DFT results

ωB97X-D3(BJ) predicts that the reactant complex of the gas-phase oxidative addition Ru(dmbd)(CO)2 + PH3 → RuH(dmbd)(PH2)(CO)2 (singlet; dmbd: 2,3-dimethylbutadiene) has a P–H distance (bond broken in the reaction) of 1.41 Å, a Mayer bond order of the reaction's scissile P–H bond of 0.93, a distance between the Ru and P atoms that become bonded in the reaction of 2.27 Å, a ruthenium-phosphorus bond order from Mayer analysis for the bond that the reaction forms of 0.84, a distance between the Ru and H atoms that become bonded in the reaction of 3.15 Å and a ruthenium-hydrogen bond order from Mayer analysis for the bond that the reaction forms of 0.00.